titanium trialuminide [I4/mmm], Ti randomly substituted for Al, D022, 6.2 in every 100 lattice sites or 8% of the Al sublattice, aligned starting moments, atoms fixed at their positions, averaged over all directions by PBEsol + Kubo-Greenwood (remark: relaxed without spin) → residual electrical resistivity of the up-spin subband alone (initial moments taken as spin up) 280 micro-ohm cm, spin-down residual resistivity (spin antiparallel to the initial moments) 280 micro-ohm cm
cobalt aluminide [Pm-3m], Co randomly substituted for Al, orientational average without atomic motion, starting from ferromagnetic order, defects on 6% of aluminum positions or 2.8 out of 100 sites in the crystal by r2SCAN + Kubo-Greenwood on PBEsol geometries (remark: this functional tends to overestimate metals' moments) → residual electrical resistivity of the up-spin subband alone (initial moments taken as spin up) 92 micro-ohm cm, spin-down residual resistivity (spin antiparallel to the initial moments) 630 micro-ohm cm
trichromium silicide [Pm-3n], randomly distributed Cr vacancies, orientational average without atomic motion, starting from ferromagnetic order, defects on 8% of chromium positions or 6.2 out of 100 sites in the crystal by LDA + Kubo-Greenwood on PBEsol geometries (remark: from only one cell) → residual electrical resistivity of the up-spin subband alone (initial moments taken as spin up) 210 micro-ohm cm, spin-down residual resistivity (spin antiparallel to the initial moments) 210 micro-ohm cm
amorphous Ni3Al, melt-quenched, begun with parallel moments, atoms at rest by LDA + Kubo-Greenwood on PBEsol geometries (remark: the same calculation in PBEsol missed its lab check on glasses; a learned potential made the glass) → residual resistivity of one spin channel alone, spin parallel to the starting moments 160 micro-ohm cm, spin-resolved residual resistivity, spin antiparallel to the initial moments 160 micro-ohm cm
MoSi2 [I4/mmm], randomly placed Mo atoms on Si sites, 3.2 per 100 lattice sites, or 5% of the Si sites, begun with parallel moments, atoms at rest, averaged over directions by LDA + Kubo-Greenwood on PBEsol geometries (remark: the true value may be far higher, owing to localization; the host has few or slow carriers, so it may be off severalfold; relaxed without spin) → residual electrical resistivity of the up-spin subband alone (initial moments taken as spin up) 760 micro-ohm cm, spin-down residual resistivity (spin antiparallel to the initial moments) 760 micro-ohm cm
Ni3Si [Pm-3m], antisite disorder, long-range order parameter 0.74, where 1 is ordered and 0 random, begun with parallel moments, atoms at rest, averaged over directions by PBEsol + Kubo-Greenwood (remark: not checked against measurements; unreliable and perhaps mostly an artifact, as the method gives even the perfect crystal a sizable resistivity; the host has few or slow carriers, so it may be off severalfold) → residual electrical resistivity of the up-spin subband alone (initial moments taken as spin up) 250 micro-ohm cm, spin-down residual resistivity (spin antiparallel to the initial moments) 260 micro-ohm cm
CoSi [P213], randomly placed interstitial N atoms, 12.0 per 100 lattice sites, begun with parallel moments, atoms at rest, averaged over directions by PBEsol + Kubo-Greenwood (remark: not checked against measurements; unreliable and perhaps mostly an artifact, as the method gives even the perfect crystal a sizable resistivity; the host has few or slow carriers, so it may be off severalfold; not fully relaxed) → residual electrical resistivity of the up-spin subband alone (initial moments taken as spin up) 680 micro-ohm cm, spin-down residual resistivity (spin antiparallel to the initial moments) 690 micro-ohm cm
a-Co2Si, melt-quenched, ferromagnetic initial moments, static lattice by LDA + Kubo-Greenwood on PBEsol geometries (remark: the same calculation in PBEsol missed its lab check on glasses; a learned potential made the glass) → residual resistivity of one spin channel alone, spin parallel to the starting moments 280 micro-ohm cm, spin-resolved residual resistivity, spin antiparallel to the initial moments 340 micro-ohm cm